Calculated properties

According to HSE, Mn on Y's site in cubic Y2O3 (space group Ia-3) (charge +1, spin 3/2, on the Y site with 6 O at a mean 2.28 Å, about S6 symmetry, nucleus: O with 1 Mn at 2.00 Å and 3 Y at 2.34 to 2.36 Å, 2.0 Å from the atom with the most spin, mean of 6 alike) has a ¹⁷O Fermi contact term of 0.89 MHz, an axial component of the ¹⁷O hyperfine tensor, (A∥ − A_iso)/2 of 4.39 MHz, an oxygen-17 quadrupole coupling constant (QCC) of -4.96 MHz, an asymmetry parameter η of 0.17, an atomic spin population (Voronoi partitioning) of -0.033 electrons and a site-projected net spin of s character (PAW sphere) of -0.001 electrons.

At the PBEsol on HSE06 geometries level, Pd_Zr in monoclinic zirconium dioxide (charge -1, spin 1/2, about C1 symmetry, nucleus: O with 1 Pd at 2.14 Å and 3 Zr at 2.16 to 2.27 Å, 2.14 Å from the atom with the most spin) shows a ¹⁷O Fermi contact term of -9.07 MHz, an axial component of the ¹⁷O hyperfine tensor, (A∥ − A_iso)/2 of -3.60 MHz, an oxygen-17 quadrupole coupling constant (QCC) of -3.65 MHz and an atomic spin population (Voronoi partitioning) of 0.020 electrons.

At the r²SCAN on HSE06 geometries level, the Zr_Hf-Y_Hf associate in HfO2 (hafnia) (space group Pca21) (charge +1, spin 1, about C1 symmetry, nucleus: O with 2 Hf at 2.02 to 2.12 Å and 1 Y at 2.42 Å, 2.34 Å from the atom with the most spin) (remark: the electron may be partly the host's own; in a test radical the isotropic part was over 25% off the all-electron value) shows a ¹⁷O Fermi contact term of -28.4 MHz and an axial component of the ¹⁷O hyperfine tensor, (A∥ − A_iso)/2 of -28.8 MHz.

According to HSE, the Zn_In-F_O associate in cubic indium(III) oxide (charge +1, spin 1/2, on the In site with 6 O at a mean 2.19 Å, about C1 symmetry, nucleus: O with 1 Zn at 2.06 Å and 3 In at 2.22 to 2.38 Å, with the most spin) has a ¹⁷O Fermi contact term of -46.8 MHz, an axial component of the ¹⁷O hyperfine tensor, (A∥ − A_iso)/2 of -69.6 MHz, an oxygen-17 quadrupole coupling constant (QCC) of -8.09 MHz, an asymmetry parameter η of 0.15, an atomic spin population (Voronoi partitioning) of 0.441 electrons and a site-projected net spin of s character (PAW sphere) of 0.009 electrons.

According to DD-PBE0 on HSE06 geometries, the Si_Al-N_O associate in θ-aluminum oxide (charge +1, spin 1/2, on the Al site with 4 O at a mean 1.77 Å and the O site with 3 Al at a mean 1.79 Å, about C1 symmetry, nucleus: O with 3 Al at 1.76 to 1.86 Å, 2.89 Å from the atom with the most spin) has a ¹⁷O Fermi contact term of -3.36 MHz, an axial component of the ¹⁷O hyperfine tensor, (A∥ − A_iso)/2 of -3.69 MHz, an oxygen-17 quadrupole coupling constant (QCC) of 3.70 MHz and an atomic spin population (Voronoi partitioning) of 0.020 electrons.

According to HSE, Co_Hf in HfZrO4 (HZO) (space group Pc) (polar orthorhombic phase, Hf and Zr in alternate (001) planes, charge +1, spin 1, about C1 symmetry, nucleus: O with 1 Co at 1.89 Å, 1 Zr at 2.48 Å and 1 Hf at 2.55 Å, 1.89 Å from the atom with the most spin) (remark: a lower, rearranged state exists; the ground state is unsure) has a ¹⁷O Fermi contact term of -29.6 MHz, an axial component of the ¹⁷O hyperfine tensor, (A∥ − A_iso)/2 of -64.0 MHz, an oxygen-17 quadrupole coupling constant (QCC) of -12.6 MHz, an asymmetry parameter η of 0.72, an atomic spin population (Voronoi partitioning) of 0.871 electrons and a site-projected net spin of s character (PAW sphere) of 0.013 electrons.

At the PBEsol on HSE06 geometries level, Ti on Hf's site next to a vacancy of O in HfSiO4 (space group I41/amd) (charge +1, spin 1/2, about Cs symmetry, nucleus: O with 1 Si at 1.65 Å, 1 Hf at 2.19 Å and 1 Ti at 2.19 Å, 2.19 Å from the atom with the most spin) shows a ¹⁷O Fermi contact term of 6.64 MHz, an axial component of the ¹⁷O hyperfine tensor, (A∥ − A_iso)/2 of -1.42 MHz and an atomic spin population (Voronoi partitioning) of 0.028 electrons.

At the r²SCAN on HSE06 geometries level, the Zn_Ga-Fe_Ga associate in beta-gallium(III) oxide (space group C2/m) (charge 0, spin 2, on the Ga site with 4 O at a mean 1.84 Å and the Ga site with 6 O at a mean 2.00 Å, about C1 symmetry, nucleus: O with 3 Ga at 1.86 to 2.06 Å and 1 Fe at 2.13 Å, 2.13 Å from the atom with the most spin) (remark: in a test radical the isotropic part was over 25% off the all-electron value) shows a ¹⁷O Fermi contact term of -12.3 MHz and an axial component of the ¹⁷O hyperfine tensor, (A∥ − A_iso)/2 of -3.22 MHz.

At the PBEsol on HSE06 geometries level, Ru_Ge in tetragonal germania (charge 0, spin 1, about D2h symmetry, nucleus: O with 2 Ge at 1.88 Å and 1 Ru at 1.95 Å, 1.95 Å from the atom with the most spin, mean of 2 alike) shows a ¹⁷O Fermi contact term of 1.16 MHz, an axial component of the ¹⁷O hyperfine tensor, (A∥ − A_iso)/2 of -5.52 MHz, an oxygen-17 quadrupole coupling constant (QCC) of 6.84 MHz and an atomic spin population (Voronoi partitioning) of 0.097 electrons.

According to DD-PBE0 on HSE06 geometries, O on As's site next to S on As's site in zinc-blende GaAs (space group F-43m) (charge +1, spin 1/2, about Cs symmetry, nucleus: O with 3 Ga at 2.01 Å, part of the defect, 3.01 Å from the atom with the most spin) (remark: this charge is never the stable one) has a ¹⁷O Fermi contact term of -88.0 MHz, an axial component of the ¹⁷O hyperfine tensor, (A∥ − A_iso)/2 of -6.80 MHz, an oxygen-17 quadrupole coupling constant (QCC) of 6.65 MHz and an atomic spin population (Voronoi partitioning) of 0.077 electrons.

According to HSE, Cr on Mg's site in MgO (space group Fm-3m) (charge +1, spin 3/2, about Oh symmetry, nucleus: O with 1 Cr at 2.02 Å and 5 Mg at 2.12 to 2.21 Å, 2.02 Å from the atom with the most spin, mean of 6 alike) has a ¹⁷O Fermi contact term of 1.15 MHz, an axial component of the ¹⁷O hyperfine tensor, (A∥ − A_iso)/2 of 1.60 MHz, an oxygen-17 quadrupole coupling constant (QCC) of -2.24 MHz, an asymmetry parameter η of 0.00, an atomic spin population (Voronoi partitioning) of 0.024 electrons and a site-projected net spin of s character (PAW sphere) of -0.001 electrons.